{"formula": "GaBP2", "sg": "P3m1", "case": "+3% biaxial strain in the (0001) plane", "xc": "PBEsol+D3", "E(ε) − E(0) [meV atom⁻¹]": 20.70, "⟨σ_∥⟩ (tension positive) [GPa]": 6.731}
{"formula": "strontium palladium selenide (Sr2PdSe3)", "sg": "Immm", "xc": "PBEsol", "volume per atom [Å³ per atom]": 26.3}
{"formula": "Rb", "sg": "Im-3m", "case": "(001) plane strained biaxially by -1.6%", "xc": "SevenNet-0 (machine-learned potential)", "remark": "doubtful: the cell may not be fully relaxed", "E(ε) − E(0) [meV atom⁻¹]": 0.000, "⟨σ_∥⟩ (tension positive) [GPa]": 0.000}
{"formula": "L10 TiAl", "case": "(001) plane strained biaxially by +1.5%", "xc": "optB88-vdW", "remark": "doubtful", "E(ε) − E(0) [meV atom⁻¹]": 3.523}
{"formula": "intermetallic TiTa2Ru3", "sg": "P4/mmm", "xc": "PBE", "remark": "doubtful: it includes the strain energy of another functional's geometry", "ΔE_f [eV/atom]": -0.44}
{"formula": "InBNP", "sg": "R3m", "xc": "PET-OMAD-S (machine-learned potential)", "remark": "without LO-TO splitting", "maximum zone-center phonon frequency (no LO-TO splitting) [1/cm]": 923}
{"formula": "YCu", "sg": "Pm-3m", "xc": "AM05", "volume per atom [Å³ per atom]": 19.7}
{"formula": "yttrium bismuth arsenide (Y2BiAs)", "sg": "P4/mmm", "xc": "PBEsol", "remark": "doubtful: differences from other cells or methods may come from unequal k-meshes, smearings or other settings", "directionally averaged linear coefficient of thermal expansion (CTE) at 300 K [ppm/K]": 12.22, "Grüneisen parameter at 300 K": 1.715}
{"formula": "Ca2Bi", "sg": "I4/mmm", "xc": "PBEsol", "elastic tensor component C44 [GPa]": 21.19, "Poisson's ratio ν_H in the Hill approximation": 0.210, "polycrystalline longitudinal sound velocity [km/s]": 3.663, "transverse sound velocity v_t of the polycrystalline aggregate [km/s]": 2.219, "θ_D from the mean sound velocity [K]": 229.6}
{"formula": "zirconium hafnium niobium nitride (ZrHfNb2N4)", "sg": "P-6m2", "xc": "PBEsol", "bulk modulus B [GPa]": 302}
{"formula": "wurtzite MgS", "sg": "P6_3mc", "xc": "PET-OMAD-S (machine-learned potential)", "elastic tensor component C44 [GPa]": 16.11, "Poisson's ratio ν_H in the Hill approximation": 0.373, "polycrystalline longitudinal sound velocity [km/s]": 6.057, "transverse sound velocity v_t of the polycrystalline aggregate [km/s]": 2.724, "θ_D from the mean sound velocity [K]": 323.9}
{"formula": "zinc-blende ZnSe", "xc": "PBEsol on HSE06 bands+SOC", "direction-averaged μ_e at 300 K [cm² V⁻¹ s⁻¹]": 799.4, "electron mobility μ_n (avg. in strained plane, T = 300 K) [cm² V⁻¹ s⁻¹]": 799.4, "cross-plane electron mobility (normal to the strained plane, 300 K) [cm² V⁻¹ s⁻¹]": 799.4, "directionally averaged hole mobility at 300 K [cm² V⁻¹ s⁻¹]": 77.03, "average hole drift mobility in the plane of strain at 300 K [cm² V⁻¹ s⁻¹]": 77.03, "mobility of holes along the normal to the strained plane at T = 300 K [cm² V⁻¹ s⁻¹]": 77.03, "observed": "electron mobility 530 cm²/(V s) (zincblende, 298 K), hole mobility 28 cm²/(V s) (zincblende, 300 K, intrinsic)"}